Simulation summary

Formula, System, Theory, Remark, Result
TiCl4 adsorbed on diamond(100)-(2×1) with one H on each dimer atom, "coverage 0.99 × 10¹⁴ cm⁻², molecular state", r²SCAN+rVV10, "the gap nearly closes, so it's sensitive to the cell and method", nearest nonbonded approach of adsorbate Ti to surface H 3.38 Å; largest adsorption-induced change in Ti-Cl bond length 0.005 Å
"Ti(OMe)4 adsorbed on Si0.5Ge0.5(100)-(2×1), with one H on each dimer atom", "coverage 0.82 per nm², intact", r²SCAN+rVV10, one random arrangement of the alloy, nearest nonbonded approach of adsorbate Ti to surface H 2.84 Å; largest adsorption-induced change in Ti-O bond length 0.034 Å; largest adsorption-induced change in C-O bond length 0.014 Å
"TiCl4 on the Ge(100)-(2×1):H surface, one H on every dimer atom", "coverage 0.78 × 10¹⁴ cm⁻², molecular state", r²SCAN+rVV10, -, nearest nonbonded approach of adsorbate Ti to surface H 2.87 Å; largest adsorption-induced change in Ti-Cl bond length 0.015 Å